First-principles data

Q: What does harmonic transition-state theory on optB88-vdW//rev-vdW-DF2 give for Br atom transfer from adsorbed SiBr3I to the Si-terminated Mo5Si3(110) surface, leaving SiBr2I* (remark: the same calculation in rev-vdW-DF2 missed its lab check on barriers; DFT didn't follow the whole path)?
A: The log10 of the forward rate constant in s⁻¹ at 200 °C is 11.7, the log10 of the forward rate constant in s⁻¹ at 300 °C is 11.9, the log10 of the forward rate constant in s⁻¹ at 400 °C is 12.0, the 300 °C reverse rate constant per site at unit coverages, log10(k/s⁻¹) is -3.8 and the log10 of the probability of reaction per surface impingement from the gas at 300 °C is 0.0.